First-principles data

* Cd5ZnTe6 (P31m), +2% biaxial strain in (0001), no Poisson relaxation: r2SCAN meta-GGA avg. NN distance r_NN 2.795 Å, shortest Te–neighbor distance in the first coordination shell 2.690 Å, maximum first-shell bond length around tellurium 2.900 Å
* BN (P-6m2), uniaxial strain ∥ [11-20]: +3%: DFT-LDA wavenumber of the lowest-lying optical phonon at the Brillouin zone centre (negative if imaginary) 51.04 cm-1
* AlGa6Sb7 (R3m), uniaxial strain ∥ [0001]: +0.8%: GGA-PBE lattice constant a 4.392 Å, cell parameter along the c axis 75.91 Å, ρ 5.097 g/cm3, avg. NN distance r_NN 2.694 Å, shortest Sb–neighbor distance in the first coordination shell 2.693 Å, maximum first-shell bond length around antimony 2.713 Å
* TaCuAl10 (R-3): DFT-LDA density of states within about 0.4 eV of the Fermi energy 0.426 states/eV per atom